Calculated properties

At the transition-state theory on optB88-vdW//r2SCAN+rVV10 level, tetrakis(tert-butoxo)hafnium adsorbed on a full inhibitor layer of pyridine (bound by pyridine → C5H4N* + ½ H2; 4.7 per nm²), less one molecule per cell, on bare Cu(111) (1.48 nm² cell, gas at 10 Pa) (remark: not checked against measurements; with estimated vibrations) shows a log₁₀ of the equilibrium fractional surface coverage of the undissociated molecule at 250 °C, reactions excluded of -5.8.

At the r2SCAN+rVV10 level, a free-standing (201) film of 7 cation layers cut from antipolar orthorhombic (Pbca) HfO2 (indexed on a 10.0 × 5.2 × 5.0 Å cell, bare) (remark: the same calculation in HSE06 missed its lab check; the k-mesh can miss a band edge) shows an ionization energy (IE) from the bulk VBM to the mean vacuum level of the two faces of 6.51 eV.

At the HSE06 level, an Ir-for-In substitution (Ir_In) in zincblende InAs (space group F4̄3m, cubic) (remark: this method missed its lab check) shows a q_min (lowest stable charge state) of 0.00 e.

According to r2SCAN+rVV10, the band of the symmetric C-H stretch of CH3 bonded to Si (3 modes per cell) at the reacting site after the step O-H* + SiMe3(OEt) → O-SiMe3* + EtOH on amorphous SiO2 with 4.1 OH per nm² (1.5 nm² cell) (remark: such values missed their lab check in r2SCAN+rVV10; one small patch, and a learned potential made the glass; the product may have lower forms) has a harmonic vibrational frequency (intensity-weighted average) of 3015 cm-1, a Morse-corrected vibrational frequency of 2888 cm-1 and a harmonic wavenumber with deuterium substituted for hydrogen of 2167 cm-1.

According to rev-vdW-DF2//r2SCAN+rVV10, the reaction Ru(acac)2(CO)2 → Ru(acac)2(CO)* + CO* (Ru(acac)2(CO)2 = bis(acetylacetonato)dicarbonylruthenium) on bare Ru(0001) slab (1.57 nm² surface unit cell) (remark: r2SCAN+rVV10 missed its lab check on barriers) has a transition-state energy relative to the separated reactants of -3.00 eV.

According to transition-state theory on RPBE with r2SCAN+rVV10's prefactor, a single Mo adatom on Mo(110) under 1.5% of biaxial tension (remark: not checked against measurements) has a single-path hopping rate in the most favourable direction at 25 °C of 540 s⁻¹, a single-path hopping rate in the most favourable direction at 100 °C of 45000 s⁻¹, a single-path hopping rate in the most favourable direction at 250 °C of 6.8e+06 s⁻¹ and a single-path hopping rate in the most favourable direction at 400 °C of 1.1e+08 s⁻¹.

At the ωB97M-V//ωB97X-D3(BJ) level, the gas-phase ion-pair formation e⁻ + GaMe(CF3) → Ga(CF3)⁺ + CH3⁻ + e⁻ (remark: not checked against measurements) shows a thermodynamic threshold energy at 0 K of 9.75 eV.

According to r2SCAN with semicore states, a Zn atom (bonded to 3 O at 1.84 to 1.90 Å) in amorphous Ga-Zn-O with Ga:Zn = 2:1 (defect-free, melt-quenched sample 2) (remark: such values missed their lab check; a learned potential made the glass) has a ⁶⁷Zn quadrupole coupling constant (C_Q) of 63.3 MHz.

At the scalar-relativistic MP2 level, an isolated neutral P–K atom pair (lowest-energy electronic solution found, head-on encounter, energy as ECM) (remark: not checked against measurements) shows a r_min at 1 eV of 2.165 Å, a r_min at 3 eV of 1.897 Å, a r_min at 10 eV of 1.517 Å, a r_min at 30 eV of 1.236 Å, a r_min at 100 eV of 0.958 Å and a r_min at 300 eV of 0.679 Å.

At the ωB97M-V//ωB97X-D3(BJ) level, gaseous Rh(C2H4)(acac) (acac: acetylacetonate) shows a S–T gap (E_triplet − E_singlet) of 33.1 kJ/mol.

At the r2SCAN+rVV10 level, Hf-substituted perovskite SrTiO₃ (4 Hf on Ti sites per 8 formula units) (single SQS, fully relaxed, space group Cc, pseudocubic a ≤ b ≤ c) (remark: not checked against measurements; omits the quantum motion that keeps real SrTiO3 non-polar; includes local shifts around the defects) shows an average a-axis polar displacement of titanium atoms of 0.035 Å, an average b-axis polar displacement of titanium atoms of 0.067 Å and a mean polar off-centring of titanium along the c axis of 0.067 Å.

According to RPBE//rev-vdW-DF2, SiF₄(ads) → SiF₃(ads) + F(ads) on Ir(211) at a Si precoverage of 16.4 nm⁻² (1.09 nm² surface supercell) (remark: the layer is metastable) has an ETS − E(gas-phase reactant) of 1.14 eV and a difference in gas-referenced transition-state energy between the covered and clean surfaces (covered − clean) of 0.04 eV.